Simulation summary

Crystal	Space group	Case	Theory	Remark	Result
amorphous In-Zn oxide (In:Zn = 1:2)	-	O atom (bonded to 1 In and 3 Zn; 3.75 Å from the defect) at interstitial H (charge -1; as a hydroxyl; nearest metals Zn at 2.5 Å, In at 2.8 Å, Zn at 2.9 Å, Zn at 3.1 Å and In at 3.1 Å)	LAK on r2SCAN geometries	such values missed their lab check; a learned potential made the glass; it may ionize in a larger cell; metals trap two of the electrons, and in HSE06 such forms are almost never as stable as charge +1	quadrupole coupling C_Q of ¹⁷O 1.82 MHz
gas-phase silylation Co(Me-amd)2 + SiH4 → Co(Me-amd)(SiH3) + HMe-amd	-	HMe-amd: N,N'-dimethylacetamidine, Me-amd: N,N'-dimethylacetamidinate	ωB97X-D3(BJ)	-	Co-N distance (reacting bond in the first reactant) 2.03 Å; Co-N Mayer bond order (reacting bond in the first reactant) 1.08; Hirshfeld charge on the Co in the first reactant 0.37 e; H-Si distance (reacting bond in the second reactant) 1.48 Å; H-Si Mayer bond order (reacting bond in the second reactant) 0.96
fourth transition state in the aqueous cleavage of the Si-N bond of SiF3-NHSi(OH)3 (a cluster model of silicon nitride) by acid hydrolysis with H3O⁺	-	3 further explicit waters, etchant at 1 mol/L, associative path; at this point: Si-N breaks	ωB97M-V/SMD//B3LYP-D4	-	Si-N Wiberg bond order (bond to the leaving group) 0.15; intrinsic atomic orbital charge on the central Si 2.08 e; intrinsic atomic orbital charge on the leaving N -1.02 e
diamond-cubic Ge	Fd-3m	Os on Ge's site, in its lowest form at each charge	HSEsol	-	lowest principal value of the elastic dipole (positive if it expands the crystal) (charge -1, Fermi level at the valence band top) -3.2 eV; middle principal value of the elastic dipole (positive if it expands the crystal) (charge -1, Fermi level at the valence band top) -2.7 eV; highest principal value of the elastic dipole (positive if it expands the crystal) (charge -1, Fermi level at the valence band top) 3.2 eV
ion-pair process e⁻ + MgH(NiPr2)(g) → MgH⁻(g) + NiPr2⁺(g, rearranged) + e⁻	-	-	CCSD(T)//ωB97X-D3(BJ)	not checked against measurements	thermochemical threshold energy at 0 K 7.03 eV
bare monoclinic-phase ZrO2 (001) substrate	-	surface Zr atom (bonded to 5 O, and to O of the adsorbate; 0.9 Å below the adsorbate-free surface's top heavy atom) beside reacted MeOH (split into CH3O (on Zr) and H (on O)), adsorbed at a surface density of 0.93 × 10¹⁴ per cm²	r2SCAN on r2SCAN+rVV10 geometries	the surface is metastable, as it has a lower form; other products may be lower	Bader charge of Zr (ground state) 2.64 e; Bader charge of Zr (with the core hole, counting its charge) 2.68 e
amorphous Al2O3 with 7.2 OH groups/nm²	-	O atom (in a molecule with no bond to the surface; bonded to C; one of 3 alike) of intact adsorbed tricarbonyl(2,3-dimethylbutadiene)ruthenium, adsorbed at a surface density of 0.90 × 10¹⁴ per cm²	r2SCAN ΔSCF on r2SCAN+rVV10 geometries	not checked against measurements; one small patch, and a learned potential made the glass; the surface is metastable, as it has a lower form	core-level O 1s binding-energy shift (relative to O bonded to C in gaseous Ru(dmbd)(CO)3) -0.15 eV; initial-state part of the O 1s shift (relative to O bonded to C in gaseous Ru(dmbd)(CO)3) 0.53 eV; final-state (screening) part of the O 1s shift (relative to O bonded to C in gaseous Ru(dmbd)(CO)3) -0.68 eV
rhombohedral Bi2Te3	R-3m	interstitial N atom	DFT-HSE06	a lower state may be missing; a charge may not be stable; a further charge may be stable; this method missed its lab check	highest stable charge 0.00 e
H-terminated Si(110) surface, one H atop each top Si atom, after I substitution of 4.8 H nm⁻²	-	reaction H(surface) + 1/2 I2(g) → I(surface) + 1/2 H2(g), 1.25 nm² supercell	HSE06//r2SCAN+rVV10	r2SCAN+rVV10 missed its lab check on metals	mean reaction energy (from zero up to this coverage) -0.56 eV
wurtzite GaN	P63mc	Mn substitutional on Ga paired with an interstitial Be atom, charge +2, spin 2, about Cs symmetry, nucleus: Ga with 4 N at 1.94 to 1.98 Å, 3.22 Å from the atom with the most spin	DD-PBE0 on HSE06 geometries	-	quadrupole coupling eQVzz/h of ⁶⁹Ga 8.17 MHz; net spin on the atom (in its Voronoi cell) 0.007 electrons
a Si dangling bond (backed by two Si and one O) near the interface of Al2O3 on Si(001)	-	0.6 Å into the Si from interface 2, the lower (001) face of Si against Al2O3, total charge 0, reaction: Si-H + H′2 → Si-H′ + HH′	DFT-r2SCAN	one path at one site in one model; only H's modes are counted; the same calculation in HSE06 missed its lab check	zero-point correction to the forward barrier (with hydrogen) -0.052 eV; zero-point correction to the forward barrier (with deuterium) -0.037 eV; zero-point correction to the reverse barrier (with hydrogen) -0.070 eV; zero-point correction to the reverse barrier (with deuterium) -0.050 eV; zero-point correction to the reaction energy (with hydrogen) 0.018 eV; zero-point correction to the reaction energy (with deuterium) 0.013 eV
GeSe with an amorphous structure	-	one H2 molecule, at the bottleneck of one simulation cell, centered 2.4 Å from the nearest atom of the unperturbed glass, shortest guest–host contact H···Se 2.49 Å	rev-vdW-DF2 on r2SCAN+rVV10 geometries	not checked against measurements; a learned potential made the glass; the top is approximate, as no saddle converged	barrier to permeation (highest point of the easiest path through the glass, relative to the free gas) 0.31 eV; barrier to diffusion (highest point of the easiest path through the glass, relative to the lowest site) 0.45 eV
near-interface C_O plus H in an a-Al2O3/a-InGaZnO4 stack	-	a-InGaZnO4 side of interface 1, d = 2.8 Å	DFT-r2SCAN	one site in one model; a metastable level in HSE06; the glass itself may hold the carrier; includes a wider rearrangement of the stack; an unsure charge correction; its depth differs with its charge; the same calculation in HSE06 missed its lab check	transition level above valence band of amorphous InGaZnO4 (+4/+3) 0.98 eV
reaction SiH3CH3* → CH3* + SiH3* on Si-terminated C54-TiSi2(111) precovered with 10.3 CH3 per nm²	-	supercell area of 1.36 nm²	harmonic transition-state theory on optB88-vdW//rev-vdW-DF2	the same calculation in rev-vdW-DF2 missed its lab check on clean surfaces' barriers; the surface itself rearranges; the layer rearranges into a lower form than its reference; the layer has a lower arrangement that the search missed; counts from the reactant's rearranged layer; may include a further rebuilding of the surface; the barrier may be too low, as DFT didn't follow the whole path	log10 of the forward rate constant in s⁻¹ (200 °C) -18.6; log10 of the forward rate constant in s⁻¹ (300 °C) -13.1; log10 of the forward rate constant in s⁻¹ (400 °C) -9.2
monoclinic HfO2(010) slab contacted on both sides by TiN(001)	-	Ti atom (bonded to 5 N at 1.97 to 2.12 Å and 1 F at 2.37 Å; bonded to the added F; 2.2 Å into the electrode from the electrode's outer plane) at interstitial F (2.3 Å into the electrode from the electrode's outer plane) in a stack	PBEsol ΔSCF on r2SCAN geometries	atoms' shifts narrowly missed their lab check; one small model of the interface; the stack has a lower, rebuilt form; includes a wider rearrangement of the stack; atoms move off their sites	core-level Ti 2p3/2 binding energy (from the Fermi level, calibrated to one measured line) 455.20 eV; core-level Ti 2p binding-energy shift (relative to the mean line inside the electrode without the defect) -0.32 eV; initial-state part of the Ti 2p shift (relative to the mean line inside the electrode without the defect) -0.39 eV; final-state (screening) part of the Ti 2p shift (relative to the mean line inside the electrode without the defect) 0.07 eV
amorphous phase of In-Ga-Zn-O with 1:4:1 cation stoichiometry	-	H atom (neighbours Ga at 1.80 Å (which has 4 O), In at 1.92 Å (4 O); nearest O at 2.46 and 2.50 Å) at interstitial H (charge -1; as H on metal; nearest metals Ga at 1.8 Å, In at 1.9 Å, Ga at 2.8 Å, Ga at 3.0 Å and Zn at 3.2 Å)	HSE06 on r2SCAN geometries	such values missed their lab check, which had only other elements; a learned potential made the glass; usually not the lowest form at this charge; the sign means little, as η is near 1	quadrupole coupling C_Q of ²H 0.035 MHz; field-gradient asymmetry η 0.91
interstitial H near the pseudomorphic In0.5Ga0.5As/InP(001) interface	-	8.9 Å into the In0.5Ga0.5As layer from interface 1, coordination 1 As (q = +1) and 1 Ga (q = -1)	DFT-HSE06	one site in one model; a metastable level; this method missed its lab check	transition level above valence band of In0.5Ga0.5As (0/-1) 0.42 eV; transition level below conduction band of In0.5Ga0.5As (0/-1) 0.09 eV; transition level above valence band of InP (0/-1) 0.88 eV; transition level below conduction band of InP (0/-1) 0.44 eV
Si0.5Ge0.5(100)-(2×1), with one F on each dimer atom	-	etch step (*Si)2(*SiF)GeF + HF(g) → (*Si)2GeF2 + *SiHF (HF breaking the Ge-Si dimer bond), Ge site with initial d(Ge–F) = 1.74 Å and d(Ge–Si) = 2.40, 2.41, 2.46 Å, 1.22 nm² supercell	r2SCAN+rVV10	this method missed its lab check on barriers; one random arrangement of the alloy	activation barrier (from the adsorbed state) 1.69 eV
first intermediate in the aqueous cleavage of the Si-O bond of SiF-O at a corner of the prism Si6O9, on the edge between its two triangles, whose other corners bear H (a cluster model of SiO2) by water	-	3 further explicit waters, in pure water, associative path; at this point: adduct	B3LYP-D4/C-PCM	-	Si-O distance (bond to the leaving group) 1.659 Å
gallium zinc oxide (amorphous, 1 Ga per 5 Zn)	-	O atom (bonded to 2 Ga and 2 Zn at 1.88 to 2.18 Å), non-defective cell, melt-quench realization 4	r2SCAN with semicore states	such values missed their lab check; a learned potential made the glass; the sign means little, as η is near 1	quadrupole coupling C_Q of ¹⁷O -2.50 MHz
α-cristobalite SiO2(101) surface with 4.9 single silanol groups per nm²	-	band of the O-H stretch of OH bonded to Hf (the 2nd highest in wavenumber of 3 such; one mode per cell) at the reacting site after the step O-HfCl(OH)2* + H2O → O-Hf(OH)3* + HCl (earlier: HfCl4 binds at O-H and loses Cl as HCl, then H2O replaces the grafted group's Cl with OH, releasing HCl (twice)), 1.6 nm² surface cell	DFT-PBEsol	not checked against measurements; the product may have lower forms; rough, from few k-points	infrared intensity (per cell, summed over both in-plane directions) 140 km/mol
the aqueous cleavage of the Ge-Si bond of GeH2F-SiH3 (a cluster model of SiGe) by HF2⁻	-	3 further explicit waters, etchant at 1 mol/L, associative path	PBE0-D3(BJ)/SMD//B3LYP-D4	this method missed its lab check	Gibbs energy of the reactant complex relative to the separated reactants (25 °C) 18.8 kJ/mol; Gibbs energy of the first intermediate relative to the separated reactants (adduct, 25 °C) 20.5 kJ/mol; Gibbs energy of the second intermediate relative to the separated reactants (with the bond broken and a new group on the center, 25 °C) 150.0 kJ/mol; Gibbs energy of the product complex relative to the separated reactants (25 °C) 8.1 kJ/mol
β-Si3N4(0001) with 6.0 OH and 6.0 NH per nm²	-	etch step (*N)SiF3 + HCl(g) → *NH + SiClF3(g) (HCl breaking the last Si-N back bond; once the site has reacted with 2 HF), 1.50 nm² cell	RPBE//r2SCAN+rVV10	r2SCAN+rVV10 missed its lab check on barriers; a higher saddle may lie on the way; a proton is already shared or passed in the adsorbed state; other bonds change too; the reference surface relaxed to a lower form; the surface is metastable, as it has a lower form	activation barrier (from the adsorbed state) 1.40 eV
silylation intermediate (IrCl3 + SiH2Cl2 → Ir(SiHCl2)Cl2 + HCl, gas phase)	-	triplet, whose only reacting bonds are the old Ir-Cl and the new Ir-Si	ωB97X-D3(BJ)	-	H-Cl distance (bond that the reaction forms) 2.54 Å; H-Cl Mayer bond order (bond that the reaction forms) 0.03